corundum (Al2O3), nitrogen at the oxygen position, charge +3, C1 symmetry, atom: the defect's N, with 2 O and 3 Al as neighbours / r2SCAN meta-GGA (remark: the structure may be metastable in r2SCAN) / on-site force constant (stiffest axis, with all other atoms held): 29.4 eV/Å² / on-site force constant (middle axis, with all other atoms held): 19.5 eV/Å² / on-site force constant (softest axis, with all other atoms held): 17.7 eV/Å²
Au (Fm-3m, No. 225), bound vacancy–hydrogen pair / r2SCAN+rVV10 on rescaled r2SCAN geometries (remark: not checked against measurements) / log10 of the vacancies per host atom needed to trap half of the H (100 °C): -5.0 / log10 of the vacancies per host atom needed to trap half of the H (400 °C): -2.8 / log10 of the vacancies per host atom needed to trap half of the H (800 °C): -1.7
amorphous oxide with a metal composition of In:Ga:Zn = 4:1:1, O atom (bonded to 2 In, 1 Ga and 1 Zn; 3.48 Å from the defect) at interstitial H (charge -1; as a hydroxyl; nearest metals Zn at 2.2 Å, In at 2.4 Å, In at 2.6 Å, Ga at 2.7 Å and Zn at 3.2 Å) / HSE06 on r2SCAN geometries (remark: such values missed their lab check; a learned potential made the glass; the structure isn't a minimum in HSE06; metals trap two of the electrons, and in HSE06 such forms are almost never as stable as charge +1; includes a lasting rearrangement of the glass) / quadrupole coupling C_Q of ¹⁷O: -3.24 MHz
a-HfO2 (6.7 OH/nm²), reaction O-H* + HfCp2Cl2 → O-Hf(C5H5)Cl2* + CpH (HfCp2Cl2 = dichlorobis(cyclopentadienyl)hafnium), A = 1.19 nm², P = 10 Pa / transition-state theory on r2SCAN+rVV10 (remark: this method missed its lab check on sticking probabilities; one patch of a glass that a learned potential made; with estimated vibrations) / log10 of the net rate per site in s⁻¹, ignoring competing reactions (150 °C): 3.7 / log10 of the net rate per site in s⁻¹, ignoring competing reactions (250 °C): 3.6 / log10 of the net rate per site in s⁻¹, ignoring competing reactions (350 °C): 2.8 / log10 of the net rate per site in s⁻¹, ignoring competing reactions (450 °C): 2.1
gaseous MoH2Cl4, name: tetrachlorodihydridomolybdenum / ωB97X-D3(BJ) (remark: the neutral has a lower form) / Hirshfeld charge on the Mo atom: 0.63 e / Hirshfeld charge on each H atom: -0.02 e / least positive Hirshfeld charge on one Cl atom: -0.19 e / most positive Hirshfeld charge on one Cl atom: -0.11 e
gaseous CoH2Cl⁺, quartet, rearranged, cation of: chlorodihydridocobalt / ωB97X-D3(BJ) / shortest Co-H distance: 1.900 Å / Co-Cl distance: 2.043 Å
Mo(110), with half a layer of O in threefold hollows (2×1), band of the antisymmetric Mo-O stretch of O bonded to three Mo (the lower in wavenumber of 2 such; 8 modes per cell), in-plane cell area of 1.1 nm² / r2SCAN+rVV10 / mean length of the stretching bonds: 2.048 Å / Cartesian force constant between the bond's two atoms (along the bond): 8.6 eV/Å²
α-quartz SiO2, selenium at the oxygen position, charge -1, spin 1/2, about C1 symmetry, nucleus: O with 2 Si at 1.61 to 1.62 Å, 4.97 Å from the atom with the most spin / PBEsol on HSE06 geometries (remark: this charge is never the stable one) / isotropic ¹⁷O hyperfine coupling a: -18.7 MHz / axial ¹⁷O hyperfine coupling b (A∥ = a + 2b): -1.18 MHz / quadrupole coupling eQVzz/h of ¹⁷O: -5.49 MHz / net spin on the atom (in its Voronoi cell): 0.019 electrons
scandium-doped wurtzite GaN (58.3% of cation sites), zero stress, one Sc28Ga20N48 special quasirandom structure (SQS), single-domain / r2SCAN+rVV10 (remark: not checked against measurements) / elastic constant C11: 263 GPa / elastic constant C12: 165 GPa / elastic constant C13: 132 GPa / elastic constant C33: 114 GPa / elastic constant C44: 100 GPa
amorphous oxide with a metal composition of In:Ga:Zn = 2:1:2, In atom (bonded to 6 O at 2.10 to 2.46 Å), defect-free quenched configuration #2 / HSE06 on r2SCAN geometries (remark: such values missed their lab check, which had only other elements; a learned potential made the glass) / quadrupole coupling C_Q of ¹¹⁵In: 291 MHz
bare a-InGaZnO4, Si atom (bonded to 3 Cl, and to O of the surface) of intact adsorbed SiHCl3, adsorbed at an areal density of 0.86/nm² / PBEsol ΔSCF on r2SCAN+rVV10 geometries (remark: not checked against measurements; one small patch, and a learned potential made the glass; partly dissociated, with a bond stretched by over 18%; at best metastable, as a reacted form is lower) / core-level Si 2p3/2 binding-energy shift (relative to Si bonded to H and 3 Cl in gaseous SiHCl3): -0.42 eV
HfBr4 adsorbed on bare W(110), coverage 0.88 per nm², intact / vdW-DF2 (remark: the same calculation in r2SCAN+rVV10 missed its lab check; at best metastable, as a reacted form is lower in r2SCAN+rVV10) / adsorption energy (negative if bound): -1.81 eV
c-Si, boron–vacancy pair (V_Si–B_Si), spin-polarized, total moment 1 μB at charge state 0 and 2 μB at charge state -1 / HISS (remark: the spin is unsure; such values missed their lab check) / emission width at 0 K (electron capture at charge 0): 0.15 eV
removal of OH from gaseous HfF(OH)2 to leave HfF(OH) / r2SCAN-D4//ωB97X-D3(BJ) (remark: not checked against measurements) / bond dissociation energy at 0 K: 5.66 eV
beta-Si3N4 (P6_3/m, No. 176), chromium at the silicon position, charge -1, spin 3/2, about Cs symmetry, nucleus: Si with 4 N at 1.68 to 1.75 Å, 3.01 Å from the atom with the most spin / r2SCAN on HSE06 geometries (remark: the isotropic part lacks core polarization) / isotropic ²⁹Si hyperfine coupling a: -6.67 MHz / axial ²⁹Si hyperfine coupling b (A∥ = a + 2b): -0.69 MHz
gas-phase oxidative addition Ir(hfac)(CO) + SiH4 → IrH(SiH3)(hfac)(CO), hfac: hexafluoroacetylacetonate / ωB97X-D3(BJ) / Hirshfeld charge on the Ir in the product: 0.15 e
the gas-phase reaction [Ga(OMe)3]2 → 2 Ga(OMe)3 / CCSD(T)//PBE0-D3(BJ) (remark: not checked against measurements) / dissociation enthalpy at 298 K: 210.4 kJ/mol
Ru (P6_3/mmc, No. 194), silicon impurity atom on the (0001) facet, unreconstructed stepped (01-19) surface, terraces averaging 10.5 Å in width between alternating A- and B-type steps, substitutional Si on a first-layer Ru site at the bottom of the A-type step (close-packed, square microfacet), 1 Si per 8.1 Å of step length / DFT (PBEsol) (remark: converged only to about 0.04 eV) / change in the work function from the clean surface's: -0.02 eV
reactant complex (RC) for the abstraction IrCl3(g) + CH3(g) → IrCl2(g) + CH3Cl(g), spin-3/2 state / ωB97X-D3(BJ) / entropy at 298 K and 1 bar relative to the separated reactants: -149.9 J/(mol K) / Ir-C distance (additional bond between the two reactants): 2.06 Å / Ir-C Mayer bond order (additional bond between the two reactants): 0.95 / total Hirshfeld charge on the first reactant's atoms: 0.00 e / net spin population on the first reactant's atoms: 2.89
missing oxygen atom in amorphous In-Ga-Zn oxide with In, Ga and Zn in the atomic ratio 1:1:2, averaged across samples / DD-PBE0 + transition-state theory with r2SCAN prefactors (remark: a learned potential made the glass; not checked against measurements) / log10 of the defect's diffusivity in cm²/s (at 100 °C, Fermi level at the conduction band minimum, with trapping at charge 0): -28.1 / log10 of the defect's diffusivity in cm²/s (at 200 °C, Fermi level at the conduction band minimum, with trapping at charge 0): -22.2 / log10 of the defect's diffusivity in cm²/s (at 300 °C, Fermi level at the conduction band minimum, with trapping at charge 0): -18.3 / log10 of the defect's diffusivity in cm²/s (at 400 °C, Fermi level at the conduction band minimum, with trapping at charge 0): -15.6
AlN (P6_3mc, No. 186), I3 (T2) fault on the (0001) plane / LDA on r2SCAN geometries (remark: not checked against measurements) / fault energy: 199 mJ/m²
180° wall with an (100) wall plane in the polar o-phase (Pca2_1) of Hf0.5Zr0.5O2, with the tetragonal pattern kept and the polar layers in register, cations ordered in planes that alternate along c / r2SCAN+rVV10 (remark: not checked against measurements; the cell's two walls differ) / wall energy: 251.6 mJ/m² / barrier for the whole wall to move one step (with oxygen crossing the cation plane): 931.1 mJ/m²
glassy In2O3, In atom (bonded to 6 O; to 5 O without the defect; 3.45 Å from the defect) at an O vacancy holding one H (charge -1; as H on metal; the missing O was bonded to 3 In; nearest metals In at 1.8 Å, In at 1.9 Å, In at 2.2 Å, In at 3.5 Å and In at 3.5 Å) / LAK on r2SCAN geometries (remark: such values missed their lab check, which had only other elements; a learned potential made the glass; it may ionize in a larger cell; metals trap two of the electrons, and in HSE06 such forms are almost never as stable as charge +1) / quadrupole coupling C_Q of ¹¹⁵In: -226 MHz
amorphous oxide with a metal composition of In:Ga:Zn = 3:1:2, In atom (bonded to 6 O; 3.43 Å from the defect) at interstitial H (charge -1; as H on metal; nearest metals Ga at 1.8 Å, In at 1.8 Å, Zn at 2.9 Å, In at 3.0 Å and In at 3.3 Å) / r2SCAN meta-GGA (remark: not checked against measurements; a learned potential made the glass; usually not the lowest form at this charge; without the cell's charged background, about 0.2 eV higher per unit of positive charge; with the core hole its sign may differ) / initial-state In 1s binding-energy shift (relative to its element's mean in the defect-free film): -0.38 eV / initial-state In 1s binding-energy shift (relative to the same atom without the defect): -0.32 eV
the gas-phase ion-pair formation e⁻ + ZrCpMe2 → ZrMe2⁺ + Cp⁻ + e⁻ / B2GP-PLYP-D3(BJ)//ωB97X-D3(BJ) (remark: not checked against measurements) / thermochemical threshold energy at 0 K: 9.02 eV
Ir65C35 as a non-crystalline solid, from a melt-quench simulation / DFT (PBEsol) (remark: some light atoms bonded to each other; a learned potential made the glass) / typical distance from C to the nearest C: 2.78 Å / typical distance from C to the nearest Ir: 1.97 Å / typical distance from Ir to the nearest Ir: 2.63 Å
Y vacancy on Al-terminated D019 Al3Y(10-11), without reconstruction, thermodynamically most stable termination / r2SCAN meta-GGA (remark: not checked against measurements; its lowest form is Al vacancy plus Al on Y's site; a lower path may exist; may not be converged with the cell's size; this ideal face wouldn't be stable in equilibrium; an unusually large prefactor, for which the harmonic approximation is untested) / Vineyard attempt frequency (along [010]): 11000 THz
amorphous oxide with a metal composition of In:Ga:Zn = 2:2:1, O atom (bonded to 3 In; 3.53 Å from the defect) at interstitial H (charge +1; as a hydroxyl; nearest metals Ga at 2.4 Å, Zn at 2.6 Å, In at 2.7 Å, Ga at 2.8 Å and In at 2.9 Å) / r2SCAN meta-GGA (remark: not checked against measurements; a learned potential made the glass; without the cell's charged background, about 0.2 eV higher per unit of positive charge; with the core hole its sign may differ) / initial-state O 1s binding-energy shift (relative to its element's mean in the defect-free film): -0.17 eV / initial-state O 1s binding-energy shift (relative to the same atom without the defect): -0.06 eV
TiF2 (Fm-3m, No. 225) / rev-vdW-DF2 (remark: not checked against measurements; open d shells are described poorly without a U) / harmonic free energy of formation at 200 °C (from solid Ti and F2 gas at 1 bar): -2.558 eV/atom / harmonic free energy of formation at 300 °C (from solid Ti and F2 gas at 1 bar): -2.502 eV/atom / harmonic free energy of formation at 400 °C (from solid Ti and F2 gas at 1 bar): -2.446 eV/atom
SiI3N(CH3)2* dissociation into N(CH3)2* + SiI3* on the silicon-terminated (210) surface of TiSi (b < c < a setting) / harmonic transition-state theory on optB88-vdW//rev-vdW-DF2 (remark: the same calculation in rev-vdW-DF2 missed its lab check on barriers; only an estimate, as no saddle converged; further bonds break past the saddle) / log10 of the forward rate constant in s⁻¹ (200 °C): 6.3 / log10 of the forward rate constant in s⁻¹ (300 °C): 7.4 / log10 of the forward rate constant in s⁻¹ (400 °C): 8.2 / log10 of the reaction probability per collision from the gas (300 °C): 0.0
an extra C atom in amorphous W2N, in one cell, at the most stable site, with nearby atoms W 2.12, W 2.14, W 2.16, W 2.17, W 2.18, W 2.19 Å away, without zero-point energy / r2SCAN meta-GGA (remark: not checked against measurements; a learned potential made the glass) / solution energy at the most stable site (per atom, from diamond): -1.40 eV
BaPt2Cd4 (P4_2/mnm, No. 136), structure optimized with r2SCAN / r2SCAN + Boltzmann transport with a constant relaxation time (remark: this method missed its lab check on Hall coefficients for a constant mean free path) / ordinary weak-field Hall coefficient at 295 K (negative if electron-like) (field along a): 1.88 ×10⁻¹⁰ m³/C / ordinary weak-field Hall coefficient at 295 K (negative if electron-like) (field along c): 4.15 ×10⁻¹⁰ m³/C / ordinary weak-field Hall coefficient at 295 K (negative if electron-like) (averaged over directions): 2.63 ×10⁻¹⁰ m³/C